Relaxed structures from a DFT study of P on Si's site next to interstitial C in SiC (P63mc)

They can include metastable forms and reference structures, such as a clean host or a free molecule. Learned potentials proposed many of the starting structures, and made any amorphous part.

A periodic cell (C201PSi199, charge -1), relaxed in r2SCAN:
401
Lattice="15.3893 0 0 -7.6947 13.3275 0 0 0 20.1545" pbc="T T T"
Si -0.001 0.006 0
Si 3.078 0.006 0
Si 6.157 0.005 0.002
Si 9.233 0.001 0
Si 12.309 0.005 0.002
Si -1.542 2.67 0.002
Si 1.539 2.67 0.003
Si 4.619 2.67 0.002
Si 7.696 2.67 -0.002
Si 10.771 2.67 -0.002
Si -3.081 5.336 -0.001
Si -0.002 5.335 0.001
Si 3.079 5.335 0.001
Si 6.158 5.336 -0.001
Si 1.539 7.998 0
Si 0 10.663 0.001
Si 3.077 10.663 0.001
C -0.002 0.011 1.888
C 3.079 0.011 1.888
C 6.159 0.008 1.892
C 9.233 0.001 1.89
C 12.308 0.008 1.892
C -1.544 2.672 1.892
C 1.539 2.672 1.892
C 4.621 2.672 1.892
C 7.698 2.67 1.887
C 10.769 2.67 1.887
C -3.082 5.338 1.888
C -0.002 5.336 1.89
C 3.079 5.336 1.89
C 6.159 5.338 1.888
C 9.233 5.347 1.887
C -4.61 8.016 1.867
C -1.54 8.002 1.887
C 1.539 8 1.889
C 4.618 8.002 1.887
C 7.687 8.016 1.867
C -6.156 10.676 1.88
C -3.074 10.673 1.883
C 0 10.665 1.89
C 3.077 10.665 1.89
C 6.152 10.673 1.883
Si -0.003 1.787 2.524
Si 3.08 1.787 2.524
Si 6.161 1.785 2.526
Si 9.233 1.778 2.517
Si 12.306 1.785 2.526
Si 7.697 4.447 2.52
Si 10.769 4.447 2.52
Si -1.543 4.45 2.523
Si 1.539 4.45 2.522
Si 4.621 4.45 2.523
Si -3.084 7.117 2.517
Si -0.003 7.113 2.521
Si 3.08 7.113 2.521
Si 6.161 7.117 2.517
Si 9.233 7.147 2.489
Si -4.616 9.791 2.511
Si -1.541 9.779 2.52
Si 1.539 9.776 2.522
Si 4.618 9.779 2.52
Si 7.693 9.791 2.511
Si -3.077 12.449 2.518
Si 0 12.441 2.522
Si 3.077 12.441 2.522
Si 6.154 12.449 2.518
Si -6.156 12.452 2.518
C 9.233 7.185 4.35
C -0.006 1.793 4.42
C 3.084 1.793 4.42
C 6.168 1.786 4.427
C 9.233 1.764 4.412
C 12.298 1.786 4.427
C 7.707 4.443 4.417
C 10.76 4.443 4.417
C -1.548 4.452 4.416
C 1.539 4.452 4.416
C 4.625 4.452 4.416
C -3.087 7.119 4.412
C -0.004 7.113 4.415
C 3.081 7.113 4.415
C 6.165 7.119 4.412
C -4.614 9.808 4.4
C -1.543 9.779 4.414
C 1.539 9.774 4.417
C 4.62 9.779 4.414
C 7.692 9.808 4.4
C -0.001 12.436 4.418
C 3.078 12.436 4.418
C -6.156 12.462 4.411
C -3.076 12.456 4.411
C 6.154 12.456 4.411
Si -0.003 0.016 5.039
Si 3.08 0.016 5.039
Si 6.157 0.003 5.041
Si 12.31 0.003 5.041
Si 1.539 2.677 5.042
Si 4.629 2.678 5.048
Si 7.72 2.663 5.044
Si 10.747 2.663 5.044
Si 13.838 2.678 5.048
Si -0.006 5.336 5.039
Si 3.084 5.336 5.039
Si 6.172 5.339 5.041
Si 12.295 5.339 5.041
Si 9.233 5.421 4.965
Si -4.617 8.037 5.034
Si -1.547 8 5.041
Si 1.539 7.996 5.04
Si 4.624 8 5.041
Si 7.694 8.037 5.034
Si -6.156 10.686 5.033
Si -3.078 10.681 5.037
Si -0.003 10.658 5.042
Si 3.08 10.658 5.042
Si 6.155 10.681 5.037
Si 1.539 13.315 5.047
C 9.233 5.803 6.72
C -0.004 0.02 6.928
C 3.081 0.02 6.928
C 1.539 2.676 6.93
C 4.652 2.675 6.937
C 13.815 2.675 6.937
C -0.009 5.332 6.927
C 3.086 5.332 6.927
C 6.185 5.332 6.921
C 12.282 5.332 6.921
C -1.544 7.998 6.928
C 1.539 7.989 6.928
C 4.621 7.998 6.929
C -4.576 8.113 6.912
C 7.653 8.113 6.912
C -0.004 10.646 6.931
C 3.081 10.646 6.931
C -6.156 10.702 6.921
C -3.068 10.696 6.923
C 6.146 10.696 6.923
C -1.55 13.306 6.926
C 1.539 13.278 6.939
C 4.627 13.306 6.926
C 7.73 2.564 6.954
C 10.737 2.564 6.954
Si 7.675 6.33 7.529
Si 10.792 6.331 7.529
Si 9.233 8.926 7.55
Si 7.678 0.8 7.575
Si 10.788 0.8 7.575
Si 1.539 0.9 7.558
Si 4.624 0.893 7.562
Si 13.842 0.893 7.562
Si -0.016 3.557 7.56
Si 3.093 3.557 7.56
Si 6.213 3.564 7.584
Si 12.253 3.564 7.584
Si -1.557 6.216 7.557
Si 1.539 6.213 7.558
Si 4.635 6.216 7.557
Si -3.064 8.933 7.558
Si -0.004 8.871 7.56
Si 3.081 8.871 7.56
Si 6.142 8.933 7.558
Si -1.541 11.544 7.562
Si 1.539 11.514 7.565
Si 4.618 11.544 7.562
Si -4.613 11.57 7.556
Si 7.69 11.57 7.556
P 9.233 3.221 7.738
C 9.233 4.844 7.807
C 7.653 6.288 9.428
C 10.814 6.288 9.428
C 7.671 0.815 9.467
C 10.795 0.815 9.467
C 1.539 0.891 9.455
C 4.62 0.884 9.459
C 13.847 0.884 9.459
C -0.006 3.55 9.455
C 3.084 3.55 9.455
C 6.184 3.542 9.472
C 12.283 3.542 9.472
C -1.541 6.211 9.451
C 1.539 6.21 9.454
C 4.618 6.211 9.451
C -3.071 8.901 9.454
C -0.001 8.87 9.455
C 3.078 8.87 9.455
C 6.148 8.901 9.454
C 9.233 8.903 9.452
C -1.544 11.53 9.458
C 1.539 11.519 9.46
C 4.621 11.53 9.458
C -4.615 11.558 9.454
C 7.693 11.558 9.454
C 9.233 3.262 9.562
Si 9.233 5.242 9.696
Si 0 0.002 10.078
Si 3.077 0.002 10.078
Si 7.659 2.565 10.144
Si 10.808 2.565 10.144
Si 1.539 2.666 10.076
Si 4.626 2.664 10.079
Si 13.84 2.664 10.079
Si -0.006 5.328 10.074
Si 3.083 5.328 10.074
Si 6.181 5.345 10.068
Si 12.286 5.345 10.068
Si -4.615 8.012 10.079
Si -1.547 7.99 10.073
Si 1.539 7.986 10.076
Si 4.625 7.99 10.073
Si 7.692 8.012 10.079
Si -0.005 10.643 10.08
Si 3.082 10.643 10.08
Si -6.156 10.667 10.074
Si -3.082 10.658 10.08
Si 6.159 10.658 10.08
Si -1.555 13.291 10.089
Si 1.539 13.29 10.088
Si 4.632 13.291 10.089
C 9.233 5.298 11.88
C 0.001 -0.001 11.97
C 3.077 -0.001 11.97
C 7.679 2.632 12.007
C 10.788 2.632 12.007
C 1.539 2.664 11.966
C 4.617 2.66 11.97
C 13.849 2.66 11.97
C -0.003 5.326 11.966
C 3.08 5.326 11.966
C 6.162 5.326 11.959
C 12.305 5.326 11.959
C -1.542 7.99 11.965
C 1.539 7.989 11.967
C 4.62 7.99 11.965
C 7.697 7.999 11.968
C 10.769 7.999 11.967
C -6.156 10.664 11.967
C -3.083 10.657 11.972
C -0.003 10.651 11.97
C 3.08 10.651 11.97
C 6.161 10.657 11.972
C -1.547 13.313 11.979
C 1.539 13.309 11.977
C 4.625 13.313 11.979
Si 9.233 7.061 12.546
Si 0 1.776 12.597
Si 3.077 1.776 12.597
Si 6.144 1.762 12.619
Si 9.233 1.759 12.613
Si 12.323 1.762 12.619
Si -1.549 4.441 12.591
Si 1.539 4.441 12.594
Si 4.626 4.441 12.591
Si 7.72 4.442 12.563
Si 10.747 4.442 12.563
Si -3.087 7.101 12.588
Si -0.004 7.103 12.594
Si 3.081 7.103 12.594
Si 6.165 7.101 12.588
Si -4.624 9.765 12.598
Si -1.545 9.765 12.596
Si 1.539 9.765 12.597
Si 4.622 9.765 12.596
Si 7.701 9.765 12.598
Si -6.156 12.437 12.597
Si -3.084 12.43 12.603
Si -0.004 12.427 12.603
Si 3.082 12.427 12.603
Si 6.162 12.43 12.603
C 0.001 1.776 14.495
C 3.076 1.776 14.495
C 6.148 1.768 14.508
C 9.233 1.767 14.504
C 12.319 1.768 14.508
C -1.541 4.439 14.491
C 1.539 4.441 14.492
C 4.618 4.439 14.491
C 7.695 4.435 14.48
C 10.771 4.435 14.48
C -3.079 7.104 14.487
C -0.001 7.105 14.491
C 3.078 7.105 14.491
C 6.157 7.104 14.487
C 9.233 7.096 14.47
C -4.62 9.771 14.494
C -1.541 9.769 14.494
C 1.539 9.769 14.494
C 4.619 9.769 14.494
C 7.697 9.771 14.494
C -6.156 12.439 14.495
C -3.082 12.435 14.499
C -0.002 12.433 14.499
C 3.079 12.433 14.499
C 6.159 12.435 14.499
Si 0.001 -0.001 15.117
Si 3.076 -0.001 15.117
Si -1.537 2.664 15.119
Si 1.539 2.665 15.116
Si 4.614 2.664 15.119
Si 7.693 2.664 15.112
Si 10.774 2.664 15.112
Si -0.002 5.328 15.113
Si 3.08 5.328 15.113
Si 6.162 5.325 15.106
Si 9.233 5.324 15.099
Si 12.305 5.325 15.106
Si -1.543 7.991 15.111
Si 1.539 7.992 15.114
Si 4.62 7.991 15.111
Si 7.701 7.988 15.101
Si 10.766 7.988 15.101
Si -6.156 10.66 15.115
Si -3.082 10.657 15.115
Si -0.002 10.656 15.116
Si 3.079 10.656 15.116
Si 6.159 10.657 15.115
Si -1.542 13.321 15.122
Si 1.539 13.321 15.121
Si 4.62 13.321 15.122
C 0 0.002 17.007
C 3.077 0.002 17.007
C -1.538 2.667 17.009
C 1.539 2.667 17.007
C 4.615 2.667 17.009
C 7.694 2.665 17.005
C 10.773 2.665 17.005
C -0.001 5.33 17.005
C 3.078 5.33 17.005
C 6.157 5.33 17
C 9.233 5.33 16.997
C 12.31 5.33 17
C -1.539 7.995 17.002
C 1.539 7.995 17.005
C 4.617 7.995 17.002
C 7.696 7.995 16.996
C 10.771 7.995 16.996
C -6.156 10.665 17.004
C -3.078 10.662 17.005
C 0 10.66 17.007
C 3.078 10.66 17.007
C 6.155 10.662 17.005
C -1.539 13.326 17.01
C 1.539 13.324 17.01
C 4.617 13.326 17.01
Si 1.539 0.891 17.637
Si 4.617 0.89 17.637
Si 7.695 0.889 17.636
Si 10.772 0.889 17.636
Si 13.85 0.89 17.637
Si 0 3.555 17.638
Si 3.078 3.555 17.638
Si 6.157 3.556 17.634
Si 9.233 3.556 17.632
Si 12.31 3.556 17.634
Si -1.542 6.219 17.632
Si 1.539 6.219 17.635
Si 4.619 6.219 17.632
Si 7.696 6.219 17.628
Si 10.77 6.219 17.628
Si -3.079 8.884 17.628
Si -0.001 8.883 17.634
Si 3.078 8.883 17.634
Si 6.156 8.884 17.628
Si 9.233 8.885 17.627
Si -1.539 11.55 17.637
Si 1.539 11.548 17.637
Si 4.616 11.55 17.637
Si -4.617 11.552 17.634
Si 7.694 11.552 17.634
C 1.539 0.893 19.532
C 4.618 0.893 19.533
C 7.696 0.891 19.532
C 10.771 0.891 19.532
C 13.849 0.893 19.533
C -0.001 3.557 19.534
C 3.078 3.557 19.534
C 6.157 3.558 19.531
C 9.233 3.559 19.529
C 12.31 3.558 19.531
C -1.54 6.222 19.529
C 1.539 6.221 19.531
C 4.617 6.222 19.529
C 7.694 6.225 19.525
C 10.772 6.225 19.525
C -3.075 8.891 19.522
C 0 8.886 19.531
C 3.077 8.886 19.531
C 6.152 8.891 19.522
C 9.233 8.892 19.522
C -4.616 11.557 19.529
C -1.537 11.555 19.532
C 1.539 11.551 19.532
C 4.614 11.555 19.532
C 7.693 11.557 19.529
Si -4.614 8.005 20.141
Si 7.691 8.005 20.141
Si -6.156 10.669 20.148
Si 9.233 5.338 20.151
Si -1.54 8 20.152
Si 4.618 8 20.152
Si -3.076 10.667 20.151
Si 6.154 10.667 20.151
